DFT results

When Rh2O3(II)-type Cr2O3 is calculated with r²SCAN+U, the minimum Cr–O interatomic distance is 1.94 Å.